Computed values

Task: estimate the DD-RSH-CAM result for the Ti interstitial in normal spinel MgAl2O4.
Answer: nearest-neighbour Ti–O distance, charge state +4 1.85 Å, nearest-neighbour Ti–O distance, charge state +3 2.02 Å, nearest-neighbour Ti–O distance, charge state +2 2.11 Å, nearest-neighbour Ti–O distance, charge state +1 2.08 Å, nearest-neighbour Ti–O distance, charge state 0 1.88 Å and nearest-neighbour Ti–O distance, charge state -2 2.01 Å